Calculated properties

1. SmAl3Br12 in P3121: r2SCAN+rVV10 bulk modulus B 10 GPa